SiF₂(CH₃)₂(a) → SiF₂CH₃(a) + CH₃(a) on the molybdenum (110) surface; harmonic transition-state theory on RPBE//rev-vdW-DF2 (remark: DFT didn't follow the whole path; the reactant is unbound in this method, so this means little); log10 of the rate constant of the forward reaction in s⁻¹ at 200 °C -0.4; log10 of the rate constant of the forward reaction in s⁻¹ at 300 °C 1.6; log10 of the rate constant of the forward reaction in s⁻¹ at 400 °C 2.9
the reaction Al(CH3CH(CH2)CH3)(CH3O)* → Al(CH3O)* + CH3CH(CH2)CH3* on Al-terminated Al3Ta(110); harmonic transition-state theory on r²SCAN+rVV10//rev-vdW-DF2 (remark: the same calculation in rev-vdW-DF2 missed its lab check on barriers; no saddle, and the path may rise further); log10 of the rate constant of the forward reaction in s⁻¹ at 200 °C 1.0; log10 of the rate constant of the forward reaction in s⁻¹ at 300 °C 3.1; log10 of the rate constant of the forward reaction in s⁻¹ at 400 °C 4.7; log10 of the reverse rate constant in s⁻¹ at 300 °C, per site at unit coverages 12.6
splitting of adsorbed C₂H₅ into adsorbed CH₃CH and one hydrogen adatom on the silicon-terminated (10-11) plane of hexagonal MoSi₂; harmonic transition-state theory on optB88-vdW//rev-vdW-DF2 (remark: the same calculation in rev-vdW-DF2 missed its lab check on barriers); log10 of the rate constant of the forward reaction in s⁻¹ at 200 °C 4.7; log10 of the rate constant of the forward reaction in s⁻¹ at 300 °C 6.0; log10 of the rate constant of the forward reaction in s⁻¹ at 400 °C 7.0; log10 of the reverse rate constant in s⁻¹ at 300 °C, per site at unit coverages 5.4
the reaction Ta(Cp)* → Ta* + (Cp)* on Si-terminated TaSi2(10-12); harmonic transition-state theory on RPBE//rev-vdW-DF2 (remark: the saddle has no imaginary mode on a rigid slab; DFT didn't follow the whole path); log10 of the rate constant of the forward reaction in s⁻¹ at 200 °C -15.2; log10 of the rate constant of the forward reaction in s⁻¹ at 300 °C -10.2; log10 of the rate constant of the forward reaction in s⁻¹ at 400 °C -6.7
reaction Ti(CH3)2Cp2* → Ti(CH3)Cp2* + CH3* on Al-terminated Al3Ti(110); harmonic transition-state theory on rev-vdW-DF2 (remark: this method missed its lab check on barriers; it probably has a faster way to split; an earlier saddle may be higher); log10 of the rate constant of the forward reaction in s⁻¹ at 200 °C 10.9; log10 of the rate constant of the forward reaction in s⁻¹ at 300 °C 11.4; log10 of the rate constant of the forward reaction in s⁻¹ at 400 °C 11.7; log10 of the reverse rate constant in s⁻¹ at 300 °C, per site at unit coverages 7.3; reactive sticking coefficient at 300 °C (log10) -0.8
Ti(C₂H₄)I₃* decomposition to TiI₃* + C₂H₄* on an Al-terminated γ-TiAl(110) slab; harmonic transition-state theory on RPBE//rev-vdW-DF2 (remark: may include the slab's own magnetism); log10 of the rate constant of the forward reaction in s⁻¹ at 200 °C 8.8; log10 of the rate constant of the forward reaction in s⁻¹ at 300 °C 9.7; log10 of the rate constant of the forward reaction in s⁻¹ at 400 °C 10.3; log10 of the reverse rate constant in s⁻¹ at 300 °C, per site at unit coverages 13.1
the reaction Al(CH3)2I* → Al(CH3)2* + I* on Cu(111); harmonic transition-state theory on RPBE//rev-vdW-DF2 (remark: no saddle was found on the path); log10 of the rate constant of the forward reaction in s⁻¹ at 200 °C 13.0; log10 of the rate constant of the forward reaction in s⁻¹ at 300 °C 13.1; log10 of the rate constant of the forward reaction in s⁻¹ at 400 °C 13.1; log10 of the reverse rate constant in s⁻¹ at 300 °C, per site at unit coverages 12.4; reactive sticking coefficient at 300 °C (log10) -0.4
loss of one H atom from adsorbed RuHF₄ to the surface, forming RuF₄* and H*, on Al-terminated RuAl(100); harmonic transition-state theory on rev-vdW-DF2 (remark: this method missed its lab check on barriers); log10 of the rate constant of the forward reaction in s⁻¹ at 200 °C 7.2; log10 of the rate constant of the forward reaction in s⁻¹ at 300 °C 8.2; log10 of the rate constant of the forward reaction in s⁻¹ at 400 °C 8.9; log10 of the reverse rate constant in s⁻¹ at 300 °C, per site at unit coverages 5.8
reaction Cu(cyclo[CCHCHCHCH])* → Cu* + cyclo[CCHCHCHCH]* on Al-terminated θ-CuAl2(001); harmonic transition-state theory on optB88-vdW//rev-vdW-DF2 (remark: the same calculation in rev-vdW-DF2 missed its lab check on barriers; the saddle has no imaginary mode on a rigid slab; the surface itself rearranges); log10 of the rate constant of the forward reaction in s⁻¹ at 200 °C 10.9; log10 of the rate constant of the forward reaction in s⁻¹ at 300 °C 11.2; log10 of the rate constant of the forward reaction in s⁻¹ at 400 °C 11.4
reaction Rh(C2H4)2(Cp)* → Rh(cyclo[CCHCHCHCH])(C2H4)2* + H* on Rh(111); harmonic transition-state theory on r²SCAN+rVV10//rev-vdW-DF2 (remark: the same calculation in rev-vdW-DF2 missed its lab check on barriers; the slab's lower magnetic state isn't used); log10 of the rate constant of the forward reaction in s⁻¹ at 200 °C 7.6; log10 of the rate constant of the forward reaction in s⁻¹ at 300 °C 8.6; log10 of the rate constant of the forward reaction in s⁻¹ at 400 °C 9.3; log10 of the reverse rate constant in s⁻¹ at 300 °C, per site at unit coverages -9.2; reactive sticking coefficient at 300 °C (log10) 0.0
loss of one H atom from adsorbed HCHO to the surface, forming HCO* and H*, on Si-terminated CoSi₂(111); harmonic transition-state theory on rev-vdW-DF2 (remark: this method missed its lab check on barriers); log10 of the rate constant of the forward reaction in s⁻¹ at 200 °C 7.3; log10 of the rate constant of the forward reaction in s⁻¹ at 300 °C 8.4; log10 of the rate constant of the forward reaction in s⁻¹ at 400 °C 9.1; log10 of the reverse rate constant in s⁻¹ at 300 °C, per site at unit coverages 6.7; reactive sticking coefficient at 300 °C (log10) -0.1
Ru(CH₂)* → Ru* + CH₂* on the Ru(0001) surface; harmonic transition-state theory on r²SCAN+rVV10//rev-vdW-DF2 (remark: the same calculation in rev-vdW-DF2 missed its lab check on barriers); log10 of the rate constant of the forward reaction in s⁻¹ at 200 °C 11.0; log10 of the rate constant of the forward reaction in s⁻¹ at 300 °C 11.3; log10 of the rate constant of the forward reaction in s⁻¹ at 400 °C 11.5; log10 of the reverse rate constant in s⁻¹ at 300 °C, per site at unit coverages 9.1
the reaction CH3CCH* → CH3CC* + H* on Si-terminated PtSi(011) (axes b < a < c); harmonic transition-state theory on optB88-vdW//rev-vdW-DF2 (remark: the same calculation in rev-vdW-DF2 missed its lab check on barriers); log10 of the rate constant of the forward reaction in s⁻¹ at 200 °C -5.2; log10 of the rate constant of the forward reaction in s⁻¹ at 300 °C -1.7; log10 of the rate constant of the forward reaction in s⁻¹ at 400 °C 0.7; log10 of the reverse rate constant in s⁻¹ at 300 °C, per site at unit coverages -0.1; reactive sticking coefficient at 300 °C (log10) -0.4
reaction CH* → C* + H* on Si-terminated C54-TiSi2(111); harmonic transition-state theory on r²SCAN+rVV10//rev-vdW-DF2 (remark: the same calculation in rev-vdW-DF2 missed its lab check on barriers); log10 of the rate constant of the forward reaction in s⁻¹ at 200 °C 0.8; log10 of the rate constant of the forward reaction in s⁻¹ at 300 °C 3.0; log10 of the rate constant of the forward reaction in s⁻¹ at 400 °C 4.5
loss of one H atom from adsorbed CH₃CH(CH₃)NCHCNCH(CH₃)CH₃ to the surface, forming CH₃CH(CH₃)NCHCNC(CH₃)CH₃* and H*, on Si-terminated NiSi₂(111); harmonic transition-state theory on optB88-vdW//rev-vdW-DF2 (remark: the same calculation in rev-vdW-DF2 missed its lab check on barriers); log10 of the rate constant of the forward reaction in s⁻¹ at 200 °C 7.0; log10 of the rate constant of the forward reaction in s⁻¹ at 300 °C 8.0; log10 of the rate constant of the forward reaction in s⁻¹ at 400 °C 8.8; log10 of the reverse rate constant in s⁻¹ at 300 °C, per site at unit coverages 10.3
reaction SiN(C(CH3)(NCH(CH3)2))(CH(CH3)2)* → iPr-amd* + Si* on Ni/Si-terminated NiSi(111), iPr-amd: N,N'-diisopropylacetamidinate; harmonic transition-state theory on RPBE//rev-vdW-DF2 (remark: the barrier may be too low, as DFT didn't follow the whole path); log10 of the rate constant of the forward reaction in s⁻¹ at 200 °C 3.6; log10 of the rate constant of the forward reaction in s⁻¹ at 300 °C 5.2; log10 of the rate constant of the forward reaction in s⁻¹ at 400 °C 6.4; log10 of the reverse rate constant in s⁻¹ at 300 °C, per site at unit coverages 6.0
bond-breaking step that turns adsorbed SiH₂CH₂CHCH₂ into adsorbed SiHCH₂CHCH₂ plus hydrogen adatom on Co/Si-terminated CoSi(100); harmonic transition-state theory on r²SCAN+rVV10//rev-vdW-DF2 (remark: the same calculation in rev-vdW-DF2 missed its lab check on barriers; the slab's lower magnetic state isn't used); log10 of the rate constant of the forward reaction in s⁻¹ at 200 °C 10.4; log10 of the rate constant of the forward reaction in s⁻¹ at 300 °C 11.0; log10 of the rate constant of the forward reaction in s⁻¹ at 400 °C 11.4
bond scission in Ta(NH₃)I₂* to give TaI₂* and NH₃* on the N-terminated ε-TaN(10-11) slab; harmonic transition-state theory on RPBE//rev-vdW-DF2; log10 of the rate constant of the forward reaction in s⁻¹ at 200 °C 4.2; log10 of the rate constant of the forward reaction in s⁻¹ at 300 °C 5.9; log10 of the rate constant of the forward reaction in s⁻¹ at 400 °C 7.1; log10 of the reverse rate constant in s⁻¹ at 300 °C, per site at unit coverages 5.1
dissociation of adsorbed cyclo[CH₂CH₂CH₂CH₂CH₂] into cyclo[CH₂CH₂CH₂CH₂CH]* and H* on Ir(111); harmonic transition-state theory on RPBE//rev-vdW-DF2 (remark: the reactant is unbound in this method, so this means little); log10 of the rate constant of the forward reaction in s⁻¹ at 200 °C 5.4; log10 of the rate constant of the forward reaction in s⁻¹ at 300 °C 6.8; log10 of the rate constant of the forward reaction in s⁻¹ at 400 °C 7.7
elementary step NH(ads) + O(ads) → OH(ads) + N(ads) on Ni(111); harmonic transition-state theory on r²SCAN+rVV10//rev-vdW-DF2 (remark: the same calculation in rev-vdW-DF2 missed its lab check on barriers); log10 of the site-normalized forward rate constant in s⁻¹ at unit coverages, 200 °C -2.2; log10 of the site-normalized forward rate constant in s⁻¹ at unit coverages, 300 °C 0.5; log10 of the site-normalized forward rate constant in s⁻¹ at unit coverages, 400 °C 2.4; log10 of the reverse rate constant in s⁻¹ at 300 °C, per site at unit coverages 3.6
bond-breaking step that turns adsorbed Ti(NH)Br into adsorbed TiNBr plus hydrogen adatom on N/Ti-terminated TiN(100); harmonic transition-state theory on optB88-vdW//rev-vdW-DF2 (remark: the same calculation in rev-vdW-DF2 missed its lab check on barriers; the barrier may be too low, as DFT didn't follow the whole path); log10 of the rate constant of the forward reaction in s⁻¹ at 200 °C 3.3; log10 of the rate constant of the forward reaction in s⁻¹ at 300 °C 4.9; log10 of the rate constant of the forward reaction in s⁻¹ at 400 °C 6.0; log10 of the reverse rate constant in s⁻¹ at 300 °C, per site at unit coverages 11.8
Al–CH₃CH(CH₂)CH₃ bond scission in Al(CH₃CH(CH₂)CH₃)2F* yielding Al(CH₃CH(CH₂)CH₃)F* and CH₃CH(CH₂)CH₃* on the Al/Co-terminated CoAl(110) slab; harmonic transition-state theory on r²SCAN+rVV10//rev-vdW-DF2 (remark: the same calculation in rev-vdW-DF2 missed its lab check on barriers; an earlier saddle may be higher; no saddle was found on the path; the slab's lower magnetic state isn't used); log10 of the rate constant of the forward reaction in s⁻¹ at 200 °C 13.0; log10 of the rate constant of the forward reaction in s⁻¹ at 300 °C 13.1; log10 of the rate constant of the forward reaction in s⁻¹ at 400 °C 13.1; log10 of the reverse rate constant in s⁻¹ at 300 °C, per site at unit coverages 8.3; reactive sticking coefficient at 300 °C (log10) 0.0
the reaction Mo(NH2)Br2* → MoBr2* + NH2* on Mo/N-terminated β-Mo2N(001); harmonic transition-state theory on RPBE//rev-vdW-DF2; log10 of the rate constant of the forward reaction in s⁻¹ at 200 °C 9.2; log10 of the rate constant of the forward reaction in s⁻¹ at 300 °C 9.9; log10 of the rate constant of the forward reaction in s⁻¹ at 400 °C 10.4; log10 of the reverse rate constant in s⁻¹ at 300 °C, per site at unit coverages 8.7
reaction (Cp)* → cyclo[CCHCHCHCH]* + H* on Ru/Si-terminated CsCl-type RuSi(110); harmonic transition-state theory on optB88-vdW//rev-vdW-DF2 (remark: the same calculation in rev-vdW-DF2 missed its lab check on barriers; the barrier may be too low, as DFT didn't follow the whole path); log10 of the rate constant of the forward reaction in s⁻¹ at 200 °C 3.1; log10 of the rate constant of the forward reaction in s⁻¹ at 300 °C 5.0; log10 of the rate constant of the forward reaction in s⁻¹ at 400 °C 6.4; log10 of the reverse rate constant in s⁻¹ at 300 °C, per site at unit coverages 5.8